Sc2ZrS4 [Cmmm] / MACE-MPA-0 (machine-learned potential) / wavenumber of the lowest-lying optical phonon at the Brillouin zone centre (negative if imaginary) 93.79 1/cm
LaPt5P [P4/mmm, #123] / HSE06 hybrid DFT / wavenumber of the lowest-lying optical phonon at the Brillouin zone centre (negative if imaginary) 54.49 1/cm
Al2BP2As [I-4m2], +2% uniaxial strain along [100] / r2SCAN meta-GGA / wavenumber of the lowest-lying optical phonon at the Brillouin zone centre (negative if imaginary) 107.9 1/cm / average κ_L at 300 K 27.00 W/m-K / basal-plane (⊥ c) lattice thermal conductivity at T = 300 K 31.47 W/m-K / Tr(κ_L)/3 at 300 K with zero isotopic mass variance 27.12 W/m-K
BaAgGa3 [I4mm, #107] / optB88-vdW / wavenumber of the lowest-lying optical phonon at the Brillouin zone centre (negative if imaginary) 65.28 1/cm
VIr2Rh [P4/mmm, #123], -2% biaxial strain in the (110) plane / PET-OMAD-S (machine-learned potential) / wavenumber of the lowest-lying optical phonon at the Brillouin zone centre (negative if imaginary) 122.0 1/cm
BaNiZn [P-6m2, #187] / DFT (PBEsol) / wavenumber of the lowest-lying optical phonon at the Brillouin zone centre (negative if imaginary) 90.80 1/cm / phonon contribution to the basal-plane electrical resistivity at 300 K 22.36 micro-ohm cm / phonon-induced electrical resistivity in the c direction at 300 K 30.53 micro-ohm cm / λ_ep 0.274 / electronic mean free path at T = 300 K 8.959 nm
Cs2KAuF6 [Fm-3m, #225], on the lattice of Cs2KCuF6 / r2SCAN meta-GGA (remark: doubtful: a missing or small moment may come from starting with too little spin, or none) / wavenumber of the lowest-lying optical phonon at the Brillouin zone centre (negative if imaginary) -234.1 1/cm
TaAuCuZn [F-43m] / HSE06 hybrid DFT / wavenumber of the lowest-lying optical phonon at the Brillouin zone centre (negative if imaginary) 121.4 1/cm
RbNa2CuO2 [I4/mmm, #139] / AM05 / wavenumber of the lowest-lying optical phonon at the Brillouin zone centre (negative if imaginary) 44.94 1/cm
AlSc4InN6 [P3m1, #156] / DFT (PBEsol) / wavenumber of the lowest-lying optical phonon at the Brillouin zone centre (negative if imaginary) 90.13 1/cm
Mn2IrSn [F-43m, #216] / PET-OMat-S (machine-learned potential) (remark: not the ground state) / wavenumber of the lowest-lying optical phonon at the Brillouin zone centre (negative if imaginary) 109.4 1/cm
α-diplatinum silicide, +3.6% shear strain between [110] and [001] / DFT (PBEsol) / wavenumber of the lowest-lying optical phonon at the Brillouin zone centre (negative if imaginary) 136.4 1/cm
NiPtSn2 [P-3m1] / HSE06 hybrid DFT / wavenumber of the lowest-lying optical phonon at the Brillouin zone centre (negative if imaginary) 122.6 1/cm
Ga3AlP2Sb2 [Amm2, #38] / r2SCAN meta-GGA / wavenumber of the lowest-lying optical phonon at the Brillouin zone centre (negative if imaginary) 49.63 1/cm / average κ_L at 300 K 24.84 W/m-K / Tr(κ_L)/3 at 300 K with zero isotopic mass variance 25.55 W/m-K
Mo2GaC [R3m] / PET-OMat-S (machine-learned potential) / wavenumber of the lowest-lying optical phonon at the Brillouin zone centre (negative if imaginary) 117.0 1/cm
SnZrGe2O7 [C2] / HSE06 hybrid DFT / wavenumber of the lowest-lying optical phonon at the Brillouin zone centre (negative if imaginary) -37.30 1/cm